r2SCAN+D3(BJ) gives Hg2TeBr3 (P21/c) a unit-cell parameter a of 7.559 Å, a b of 10.02 Å, a c lattice constant of 11.65 Å and a cell angle beta (conventional cell) of 122.2 degrees.
HSE06 gives neutral V$_\text{Y}$ in YMg$_{4}$Sr$_{3}$ (P4/mmm) (32-atom host supercell, chemical potentials taken from the elemental phases) (remark: doubtful: it includes the strain energy of another functional's geometry) a formation enthalpy of 1.6 eV.
PBEsol predicts that Mg2Cd2Se3Te (C2) has a G$_{VRH}$ of 14.36 GPa, a Young's modulus E in the Hill approximation of 39.03 GPa and a Voigt-Reuss-Hill Poisson ratio ν$_{VRH}$ of 0.359.
BLYP gives a (110) slab of Ni$_{4}$ScMg$_{3}$ (P4/mmm) (thickness t = 8.7 Å) a DOS within ~0.2 eV of E$_{F}$ of 0.492 states/eV per atom.
r2SCAN predicts that the (11-20) surface of La2GaAl2Ge (P-6m2) (4.3 Å film) has an avg. NN distance r$_{NN}$ of 2.698 Å, a slab thickness d between the centres of the outermost atoms of 2.675 Å and a closest atom–atom distance of 2.404 Å.
PET-MAD-S 1.6 (machine-learned potential) gives AgCu$_{2}$AsS$_{4}$ (C2) a mixing energy relative to Cu$_{3}$AsS$_{4}$ and Ag$_{3}$AsS$_{4}$ in the I$\bar{4}$2m structure of 27.87 meV per atom.
SevenNet-l3i5 (machine-learned potential) gives Li3AlCu12 (Im-3m) a cell volume per atom of 12 Å³/atom.
HSE06 predicts that a (100) slab of Ti$_{2}$CoS$_{4}$ (C2/m) (thickness t = 16.4 Å) has a calculated E$_{g}$ of 0.0 eV.
PET-MAD-S 1.6 (machine-learned potential) predicts that a (100) slab of ordered Si$_{1.5}$Ge$_{0.5}$C (Pmn2$_{1}$) (thickness t = 6.2 Å) has a surface formation energy of 1.6 J/m2.
PET-MAD-S 1.6+D3(BJ) (machine-learned potential) predicts that a neutral Hf interstitial in HfPt3S2Se6 (Cm) (24-atom cell, from the pure elements) has a formation enthalpy of -1.7 eV.
r2SCAN predicts that Br$_\text{I}$ (site 1 of 2) in YRb$_{2}$CsI$_{6}$ (R3) (substituted fraction x = 1/18) has a unit-cell parameter a of 8.992 Å, a c lattice constant of 22.94 Å, an average nearest-neighbor distance at the doped site of 2.791 Å and a relative change in volume per atom of -1.346 %.
r2SCAN predicts that Na$_\text{Mo}$ (site 2 of 2) in α-nickel(II) molybdate (substituted fraction x = 1/4) has a unit-cell parameter a of 9.505 Å, a b of 8.561 Å, a c lattice constant of 7.748 Å, an average nearest-neighbor distance at the 4-coordinate dopant site of 2.152 Å and a relative change in volume per atom of -0.126 %.
PBEsol predicts that a neutral Ca vacancy in CaMgRh2Ge2 (C2/m) (24-atom cell) has a DOS within ~0.4 eV of E$_{F}$ of 0.467 states/eV per atom.
HSE06 predicts that Ti$_\text{Al}$ in B2 AlPd (substituted fraction x = 1/16) has a DOS within ~0.4 eV of E$_{F}$ of 0.328 states/eV per atom.
PET-OMat-S (machine-learned potential) predicts that SnCe$_{6}$Mg (P4/mmm) has a G$_{VRH}$ of 27.18 GPa, a Young's modulus E in the Hill approximation of 64.87 GPa, a single-crystal elastic constant C11 of 59.07 GPa, a single-crystal elastic constant C12 of 24.07 GPa, a single-crystal elastic constant C13 of 22.03 GPa and a single-crystal elastic constant C33 of 63.09 GPa.
PBEsol predicts that Cl$_\text{F}$ (site 1 of 3) in YCs$_{3}$F$_{6}$ (P$\bar{1}$) (substituted fraction x = 1/18) has an average nearest-neighbor distance at the doped site of 2.716 Å and a relative change in volume per atom of 2.338 %.
PBEsol predicts that Mg substituting for Ga (site 2 of 2) in Sc3In3Ga2N8 (P2/m) (1 in 4) has a substitutional energy of -0.8 eV.
PBEsol predicts that a neutral V vacancy in TiV2Sb (P42/mmc) (32-atom cell, from the pure elements) has a formation enthalpy of 1.8 eV.
optB88-vdW predicts that Sr substituting for Ca in Ca2IrSn8 (P4/mmm) (1 in 8) (remark: doubtful: it includes the strain energy of another functional's geometry) has a substitutional energy of -0.2 eV.
HSE06 predicts that a (100) slab of MgBa$_{2}$S$_{2}$I$_{2}$ (I4/mmm) (thickness t = 5.0 Å) has an E$_{vac}$ − E$_{CBM}$ of 2.4 eV.
HSE06 gives a (10$\bar{1}$0) slab of Cu$_{6}$Y$_{2}$Ca (P6/mmm) (thickness t = 12.5 Å) (remark: doubtful: it includes the strain energy of another functional's geometry) a surface formation energy of 1.2 J/m2.
HSE06 gives the (10-10) surface of LaScPd2Ga2 (P-3m1) (3.8 Å film) (remark: doubtful: it includes the strain energy of another functional's geometry) a surface formation energy of 1.5 J/m2.
WC gives the (11-20) surface of RbLaS2 (R-3m) (6.4 Å film) a calculated lowest direct bandgap of 1.786 eV.
SCAN+rVV10 predicts that Si$_\text{P}$ in GaBP$_{2}$ (P$\bar{4}$m2) (substituted fraction x = 1/16) (remark: doubtful: the moment doesn't fit the electron count, so bands are partly filled on this k-mesh) has a cell spin magnetic moment of 0.556 Bohr magnetons and a maximum local spin moment of 0.062 Bohr magnetons.
r2SCAN+rVV10 gives a neutral Al vacancy (next to 8 Ru) in Ru7CoAl8 (Cmmm) (32-atom cell, from the pure elements) a formation enthalpy of 4.8 eV.
r2SCAN predicts that Sn$_\text{Cu}$ in Al$_{3}$Cu$_{2}$ (P$\bar{3}$m1) (substituted fraction x = 1/12) has a unit-cell parameter a of 4.119 Å, a c lattice constant of 5.214 Å, an average nearest-neighbor distance at the 11-coordinate dopant site of 2.945 Å and a relative change in volume per atom of 5.457 %.
r2SCAN predicts that Ta substituting for Cu in Ti4Cu2O (Fd-3m) (1 in 8) has a DOS within ~0.4 eV of E$_{F}$ of 0.650 states/eV per atom, a spin polarization P close to the Fermi level of -7.43 %, a cell spin magnetic moment of 6.678 Bohr magnetons and a maximum local spin moment of 0.495 Bohr magnetons.
PBEsol gives ordered Ta$_{0.75}$Nb$_{0.25}$W (I4mm) an E$_{form}$ of -0.1 eV atom⁻¹.
r2SCAN predicts that Zn$_\text{In}$ (site 2 of 2) in In$_{3}$AuPd$_{12}$ (P4/mmm) (substituted fraction x = 1/6) has a unit-cell parameter a of 3.995 Å, a c lattice constant of 15.72 Å, an average nearest-neighbor distance at the 12-coordinate dopant site of 2.771 Å and a relative change in volume per atom of -1.111 %.
r2SCAN predicts that As$_\text{Se}$ (site 3 of 3) in ordered LiTaSe$_{1.5}$S$_{0.5}$ (P3m1) (substituted fraction x = 1/12) has a substitutional energy of 1.1 eV.
r2SCAN gives neutral In$_\text{i}$ in In$_{2}$Pt$_{8}$P (P4/mmm) (33-atom host supercell) a DOS within ~0.4 eV of E$_{F}$ of 0.303 states/eV per atom.
r2SCAN+rVV10 predicts that Na$_\text{Cr}$ in A15 trichromium silicide (substituted fraction x = 1/24) (remark: doubtful) has a substitutional energy of 4.3 eV.